PBEsol run on H-covered Ge(111), band of the rock of AsH2 bonded to Ge (one mode per cell) at the reacting site after the step AsH3(g) + H* → AsH2* + H2(g) (at a surface Ge atom), 1.2 nm² cell (remark: the product may have lower forms) finished: harmonic vibrational frequency = 582 cm^-1
rev-vdW-DF2 run on α-cristobalite SiO2(101) slab bearing 4.9 single silanols (≡Si-OH) per square nanometer of surface, band of the bend of OH bonded to Si (mixed with the motion of the slab's own bonds; the lower in wavenumber of 2 such; one mode per cell) at the reacting site before the step O-SiH2I* + H2O → O-SiH2(OH)* + HI (earlier: SiH2I2 binds at O-H and loses I as HI), simulation cell of 1.6 nm² (remark: such values missed their lab check in r2SCAN+rVV10; less sure, as it couples to atoms that were held) finished: harmonic vibrational frequency = 819 cm^-1